DFT results

According to r²SCAN+rVV10, a Cl atom (bonded to 2 Al; accepting an H bond from O) of intact adsorbed Al2Cl6 on hydroxylated α-Al2O3(0001) (15.3 bridging OH/nm²) (coverage 0.73 per nm²) (remark: partly dissociated, with a bond stretched by over 18%) has a shortest bond length Cl-Al of 2.25 Å, a longest bond length Cl-Al of 2.55 Å, a hydrogen-bond length from H to its acceptor (accepted from O) of 2.39 Å and a height above the adsorbate-free surface's top heavy atom of 2.7 Å.